Simulation summary

Crystal  Case  Theory  Remark  Result
reaction Ru(MeCp)2* + O* → Ru(MeCp)* + cyclo[C(CH3)(O)CHCHCHCH]* on Ru(0001) precovered with 7.5 O per nm²  slab cell with a surface area of 1.59 nm²  harmonic transition-state theory on rev-vdW-DF2  this method missed its lab check on clean surfaces' barriers; only an estimate, as no saddle converged; may be too fast, as any rise to the separated fragments isn't counted  log10 of the forward rate constant in s⁻¹ (200 °C, per site at unit coverages) -11.3; log10 of the forward rate constant in s⁻¹ (300 °C, per site at unit coverages) -7.0; log10 of the forward rate constant in s⁻¹ (400 °C, per site at unit coverages) -4.0
CH₃C(O)₂CHC(C)O(a) → CH₃C(O)₂CHCO(a) + C(a) on the iridium (100) surface  -  harmonic transition-state theory on optB88-vdW//rev-vdW-DF2  the same calculation in rev-vdW-DF2 missed its lab check on barriers  log10 of the forward rate constant in s⁻¹ (200 °C) 3.1; log10 of the forward rate constant in s⁻¹ (300 °C) 5.0; log10 of the forward rate constant in s⁻¹ (400 °C) 6.3; log10 of the backward rate constant in s⁻¹ (300 °C, per site at unit coverages) -0.3
the reaction MoCp(CO)2(NO)* → Mo(cyclo[CCHCHCHCH])(CO)2(NO)* + H* on Mo(110) precovered with 9.1 CO per nm²  1.75 nm² cell  harmonic transition-state theory on RPBE//rev-vdW-DF2  an adsorbed state may be short-lived; the barrier may be too high, as the path starts above the reactants' lowest state; the layer rearranges into a higher form than its reference, and a lower one may exist; may be too fast, as any rise to the separated fragments isn't counted  log10 of the forward rate constant in s⁻¹ (200 °C) -21.8; log10 of the forward rate constant in s⁻¹ (300 °C) -15.8; log10 of the forward rate constant in s⁻¹ (400 °C) -11.6
conversion of adsorbed CH₃C(O)CHC(CH₂)O and adsorbed oxygen into adsorbed CH₂C(O)CHC(CH₂)O and adsorbed OH on Rh(100)  -  harmonic transition-state theory on optB88-vdW//rev-vdW-DF2  the same calculation in rev-vdW-DF2 missed its lab check on barriers; a lower path, on which other bonds change too, may exist  log10 of the forward rate constant in s⁻¹ (200 °C, per site at unit coverages) 4.7; log10 of the forward rate constant in s⁻¹ (300 °C, per site at unit coverages) 6.1; log10 of the forward rate constant in s⁻¹ (400 °C, per site at unit coverages) 7.1; log10 of the backward rate constant in s⁻¹ (300 °C, per site at unit coverages) 2.6